Computed values

At the r2SCAN level, a 2D form of ordered In0.5Ga0.5Te (remark: doubtful) shows an electron affinity of 3.9 eV.